DFT results

Within r2SCAN meta-GGA, a Si dangling bond (backed by three N) with Al in place of the Si near the interface of Si3N4 on the polar faces of GaN (1.0 Å into the amorphous Si3N4 from interface 2, the N face, (000-1), of GaN against Si3N4) (remark: one site in one model; shallow levels aren't counted) is found to have a stable charge across the gap of GaN of 0.00 e. Within TASK, Ga on Al's site near the interface of Al2O3 on GaN(0001) (4.9 Å into the amorphous Al2O3 from interface 2, the N face, (000-1), of GaN against Al2O3, at a site bonded to 5 O) (remark: one site in one model; shallow levels aren't counted) is found to have a stable charge across the gap of GaN of 0.00 e.